[HSE06] Al3InAs4 (P-43m), Pb_Al, an ordered alloy (remark: this method missed its lab check): highest stable charge = 1 e, lowest stable charge = -1 e
[PW6B95-D3(BJ)//ωB97X-D3(BJ)] gas-phase metathesis MoF5 + Al(N(CH3)2)3 → Mo(N(CH3)2)F4 + Al(N(CH3)2)2F (remark: not checked against measurements; a lower saddle may exist): transition-state enthalpy at 298 K (relative to the separated reactants, doublet path, step 2 of 2) = -191.0 kJ/mol
[r²SCAN on HSE06 geometries] diamond cubic Si (Fd-3m), Pt on Si's site next to Sn on Si's site, charge +1, spin 1/2, about Cs symmetry, nucleus: Si with 4 Si at 2.35 to 2.36 Å, 3.77 Å from the atom with the most spin: net spin on the atom (in its Voronoi cell) = 0.019 electrons
[PBEsol ΔSCF on r²SCAN+rVV10 geometries] low-cristobalite SiO2 (101) facet terminated by single silanols at 4.9/nm², Al atom (in AlCl; bonded to Cl, and to 3 O of the surface) of the adsorbed product of the step O-H* + O-AlCl2* → (O)2AlCl* + HCl (earlier: AlCl3 monomer binds at O-H and loses Cl as HCl), coverage 0.61 per nm² (remark: its lab check passed, but had no case like this; its calibration, in a metal, may not carry over; the product may have lower forms): core-level Al 2p3/2 binding energy (from the vacuum level of the adsorbate-free surface, calibrated to one measured line) = 80.61 eV
[LAK on r²SCAN geometries] a-InGaZnO (In:Ga:Zn = 2:1:2), O atom (bonded to 3 Zn; 3.73 Å from the defect) at interstitial H (charge -1; as a hydroxyl; nearest metals Zn at 2.6 Å, In at 2.6 Å, In at 2.9 Å, In at 2.9 Å and In at 3.0 Å) (remark: such values missed their lab check; a learned potential made the glass; it may ionize in a larger cell; metals trap two of the electrons, and in HSE06 such forms are almost never as stable as charge +1): quadrupole coupling C_Q of ¹⁷O = 2.94 MHz
[r²SCAN+rVV10] BCl3(ads) on bare β-phase Si3N4(10-10), coverage 0.76 per nm², reacted: split into BCl2 (on N) and Cl (on Si), 1 B-Cl bond opened (remark: not checked against measurements; other products may be lower): reactive adsorption energy from the gas (negative if exothermic) = -4.50 eV
[r2SCAN] InAs (F-43m), in tension along [211], other stresses relaxed: strain energy (at 1% tensile strain) = 0.7 meV/atom, strain energy (at 2.5% tensile strain) = 4.2 meV/atom, strain energy (at 5% tensile strain) = 16.8 meV/atom, strain energy (at 7.5% tensile strain) = 36.9 meV/atom, strain energy (at 10% tensile strain) = 64.0 meV/atom, strain energy (at 12.5% tensile strain) = 97.1 meV/atom
[HSE06] a-HfO2/a-SiO2 stack, added O atom (bonded to 1 Si at 1.62 Å and 1 Hf at 1.97 Å with an angle of 149°; 0.7 Å into the amorphous SiO2 from the interface) at interstitial O (charge 0; 0.7 Å into the amorphous SiO2 from the interface) in a stack (remark: one small model of the interface; includes a wider rearrangement of the stack; atoms move off their sites): intrinsic-atomic-orbital (IAO) charge of O (ground state) = -0.82 e
[PBEsol on r²SCAN geometries] molybdenum mononitride (Pnma), vacancy-assisted Sn migration, on Mo's site, paired with a vacancy of Mo, axes b < c < a, rich limits set by the pure elements or spontaneous vacancies, ignoring other compounds (remark: the same calculation in r2SCAN missed its lab check; the perfect host can distort, which makes this less sure; a structure wasn't relaxed in its final electronic state; diffusion in real samples may be far faster): activation energy of diffusion with equilibrium vacancies (Mo-rich) = 3.28 eV, activation energy of diffusion with equilibrium vacancies (N-rich) = 2.21 eV
[r2SCAN] cobalt (Fm-3m), Mn-F complex (substitutional Mn and off-center substitutional F on two Co sites), 108-site supercell, 2.05 Å apart, on lattice sites 2.48 Å apart, sharing 2 host neighbours, F beside 2 Co: magnetic moment of Mn = 3.58 μB, magnetic moment of F = 0.07 μB
[r²SCAN molecular dynamics] molybdenum disulphide, recoil event initiated on the sulfur sublattice, 2H polytype, bonded to 3 Mo, 150-atom cell at 0 K, at r2SCAN+rVV10's lattice, kicked along [-0.18 -0.82 1 0.12], 50° from pointing at a bonded neighbour, on a line that passes 0.8 Å from the Mo atom 3.9 Å ahead, one trajectory after a recoil of 24.8 eV: number of vacant Mo sites left = 0.00, number of vacant S sites left = 1, number of atoms left out of place (interstitial, shifted or on another element's site) = 1, number of atoms that took a like atom's site = 0.00, final distance of the struck atom from its site = 4.1 Å
[r²SCAN+rVV10] GaN:Mg,Zr (8.33 and 8.33 cat%, respectively), layered hexagonal structure with the layers fixed flat, clamped to the wurtzite phase's (0001) plane at +2% biaxial strain, one quasi-random Ga40Mg4Zr4N48 cell (remark: not checked against measurements): energy relative to the wurtzite film = 339.2 meV per formula unit
[HSEsol] α-aluminum oxide, Mg_Al–Ge_Al complex, in its lowest form at each charge (remark: the supercell may bias an open shell's anisotropy; not checked against measurements): lowest principal value of the elastic dipole (positive if it expands the crystal) (charge +1, Fermi level at the valence band top) = 5.5 eV, middle principal value of the elastic dipole (positive if it expands the crystal) (charge +1, Fermi level at the valence band top) = 9.3 eV, highest principal value of the elastic dipole (positive if it expands the crystal) (charge +1, Fermi level at the valence band top) = 16.2 eV
[r²SCAN-D4//ωB97X-D3(BJ)] reactant complex of the gas-phase ligand exchange MoCp2Cl2 + BH3 → MoHCp2Cl + BH2Cl, singlet (remark: not checked against measurements): enthalpy at 298 K relative to the separated reactants = -83.9 kJ/mol
[ωB97X-D3(BJ)] encounter complex in the gas-phase protolytic reaction of Ta(CH3O)2I3 with CH3OH yielding Ta(CH3O)3I2 and HI, singlet: entropy at 298 K and 1 bar relative to the separated reactants = -154.3 J/(mol K), total Hirshfeld charge on the first reactant's atoms = -0.17 e
[r2SCAN] cuprite copper(I) oxide, H_i–V_O complex, charge -1, C2v symmetry, atom: the defect's H, with 4 Cu as neighbours: on-site force constant (stiffest axis, with all other atoms held) = 5.40 eV/Å², on-site force constant (middle axis, with all other atoms held) = 3.61 eV/Å², on-site force constant (softest axis, with all other atoms held) = 1.12 eV/Å², harmonic zero-point energy with H less that with D = 49 meV
[HSE06 on r²SCAN geometries] a-InZnO (In:Zn = 1:5), O atom (bonded to 4 Zn; 3.61 Å from the defect) at an O vacancy (charge 0; the missing O was bonded to 4 Zn; nearest metals Zn at 1.7 Å, Zn at 1.8 Å, Zn at 1.9 Å, Zn at 2.1 Å and Zn at 3.2 Å) (remark: such values missed their lab check; a learned potential made the glass; it may ionize in a larger cell): quadrupole coupling C_Q of ¹⁷O = 2.60 MHz
[r²SCAN-D4/SMD//B3LYP-D4] hydrolysis of the Si–H bond of the silicon cluster model SiH(SiH3)F-H in water, 3 further explicit waters, in pure water, associative path (remark: this method missed its lab check; in ωB97M-V/SMD it lies below a neighboring minimum, so is no barrier from that side): Gibbs energy of the first transition state relative to the separated reactants (Si-O forms and 2 H transfers, 25 °C) = 51.4 kJ/mol
[r²SCAN+rVV10] initially bare GaN(10-10) with 6.1 N per nm² removed and 3 F put in place of each, 0.99 nm² cell (remark: a rebuilt layer, which a real surface needn't reach; from a provisional projection): mean ICOHP of the intact back bonds to N before the modification (surface Ga bonded to 1 F of the added atoms) = -6.01 eV, mean ICOHP of the intact back bonds to N after the modification (surface Ga bonded to 1 F of the added atoms) = -6.08 eV
[RPBE] 2H-tungsten diselenide, Ta_W–P_Se complex, 2H polytype, at the measured lattice, charge 0, Cs symmetry, local vibrational mode: the 2nd highest of 3: harmonic wavenumber = 351 cm-1
[ωB97M-V/SMD//B3LYP-D4] breaking of the Si-N bond by H2F3⁻(aq) in SiN_x modeled as the cluster Si(NH2)(OH)2-N(SiH3)2, 3 further explicit waters, etchant at 1 mol/L, associative path (remark: this method missed its lab check): Gibbs energy of the third intermediate relative to the separated reactants (adduct, 25 °C) = -40.6 kJ/mol, Gibbs energy of the product complex relative to the separated reactants (25 °C) = -75.3 kJ/mol
[r2SCAN] a-InGaO (In:Ga = 1:5), H atom (neighbours Ga at 1.59 Å (which has 3 O); nearest O at 2.59 and 2.69 Å) at an O vacancy holding one H (charge +1; as H on metal; the missing O was bonded to 4 Ga; nearest metals Ga at 1.9 Å, Ga at 2.2 Å, Ga at 2.3 Å, Ga at 2.5 Å and Ga at 3.3 Å) (remark: such values missed their lab check, which had only other elements; a learned potential made the glass): quadrupole coupling C_Q of ²H = 0.073 MHz, field-gradient asymmetry η = 0.10
[RPBE//r²SCAN+rVV10] clean GaP(110) surface, reaction GaCl(g) → GaCl* (adsorption of a growth species), 1.25 nm² cell (remark: not checked against measurements): adsorption energy (negative if bound) = -0.51 eV
[rev-vdW-DF2] hydroxylated monoclinic HfO2(001) (bridging OH density 7.6 nm⁻²), band of the bend of OH bonded to two Hf and Mo (the lower in wavenumber of 2 such; one mode per cell) at the reacting site after the step O-H* + MoO2Cl2 → O-MoO2Cl* + HCl, 1.1 nm² cell (remark: not checked against measurements; the product may have lower forms; less sure, as it couples to atoms that were held): infrared intensity (per cell, field normal to the surface) = 11 km/mol